First-principles data

We ran PBEsol on a sheet of W4Te5Se3 (remark: doubtful) and found that its electron affinity χ is 3.43 eV.
When the (11-20) face of CdHgSe3Zn in No. 156 (film thickness 10.5 Å) is calculated with HSE06, the electron affinity χ is 4.22 eV.
When the (110) face of HP3-S2Si (film thickness 17.1 Å) is calculated with PBEsol, the electron affinity χ is 3.98 eV.
We ran HSE06@PBE on a free-standing 2D crystal of ordered MoSe1.25S0.75 in No. 8 (2-layer) (remark: doubtful) and found that its electron affinity χ is 3.52 eV.
We ran r2SCAN on the (100) face of ordered Hg0.2Mg0.8Te in No. 82 (film thickness 15.3 Å) and found that its electron affinity χ is 4.84 eV.
When the (110) face of Br6CsRbSn in No. 216 (film thickness 7.9 Å) is calculated with PBE, the electron affinity χ is 4.91 eV.
We ran PBE+D3(BJ) on the (11-20) surface of MgCdSSe in P3m1 (12.5 Å film) and found that its electron affinity χ is 3.92 eV.
When the (010) face of ordered Mg0.25Cd0.25Zn0.5O in No. 8 (film thickness 6.8 Å) is calculated with PBE, the electron affinity χ is 4.40 eV.
When a free-standing 2D crystal of ordered Sn0.5Ge0.5S in No. 26 (2-layer) is calculated with rev-vdW-DF2 (remark: doubtful), the electron affinity χ is 4.11 eV.
When the (100) surface of Sc5InN6 in C2/m (6.8 Å film) is calculated with PBE, the electron affinity χ is 2.93 eV.
When a free-standing 2D crystal of hexagonal GaS (1 monolayer) is calculated with PBE+D3(BJ), the electron affinity χ is 3.77 eV.
We ran RPBE on the (0001) face of hexagonal diamond Sn (H-terminated 7.7 Å slab) and found that its electron affinity χ is 4.32 eV.